Compound & Symmetry & System & Method & Remark & Result \\
\hline
gaseous ReF5⁺ & - & doublet, cation of: rhenium pentafluoride & ωB97X-D3(BJ) & - & zero-point energy correction 0.336 eV; lowest normal-mode frequency (harmonic) 38 cm⁻¹; maximum harmonic vibrational wavenumber 848 cm⁻¹ \\
a-InGaZnO (In:Ga:Zn = 2:1:3) & - & In atom (bonded to 5 O at 2.08 to 2.37 Å), pristine structure from quench run 2 & DFT (r2SCAN) & such values missed their lab check, which had only other elements; a learned potential made the glass & ¹¹⁵In nuclear quadrupole coupling constant (C_Q) -255 MHz; EFG tensor asymmetry 0.21 \\
SiC & P63mc & cleavage on the (10-11) plane, 4H polytype, cut between atomic planes 0.48 Å apart, with Si outermost on one side and C on the other & DFT (r2SCAN) & - & maximum local magnetic moment at a rigid opening of 1.05 Å 0.21 Bohr magnetons; maximum local magnetic moment at a rigid opening of 1.4 Å 0.41 Bohr magnetons; maximum local magnetic moment at a rigid opening of 1.9 Å 0.68 Bohr magnetons; maximum local magnetic moment at a rigid opening of 2.6 Å 0.85 Bohr magnetons; maximum local magnetic moment at a rigid opening of 3.6 Å 0.89 Bohr magnetons \\
Q³ α-cristobalite SiO2(101) surface (4.9 SiOH nm⁻²) & - & gain peak (mostly the O-H stretch of OH bonded to Si) in the infrared difference spectrum (after less before, reacting groups only, field normal to the surface, 20 cm-1 line width) of the step O-H* + SiMe3Cl → O-SiMe2Cl* + CH4, cell area 1.6 nm² & r²SCAN+rVV10 & such values missed their lab check in r2SCAN+rVV10; the product may have lower forms & harmonic vibrational frequency 3785 cm⁻¹ \\